WGa2 in Cmcm
functional: DFT-HSE06
calculated band-gap energy: 0.00 eV